| crystal | case | functional | remark | min. nonbonded d(Zn···H), Zn in adsorbate, H in surface [Å] |
|---|---|---|---|---|
| ZnMe2 adsorbed on Si(111), with one H on each top Si atom | 0.87 intact molecules per nm² | r2SCAN+rVV10 | - | 2.40 |
| ZnMe2 adsorbed on TiN(111), with a full layer of NH in the places of the next N | coverage 1.08 per nm², intact | r2SCAN+rVV10 | an idealized termination | 2.64 |
| ZnMe2 adsorbed on Si0.5Ge0.5(100)-(2×1), with one H on each dimer atom | 0.82 intact molecules per nm² | r2SCAN+rVV10 | one random arrangement of the alloy; at best metastable, as a reacted form is lower in r2SCAN+rVV10 | 2.41 |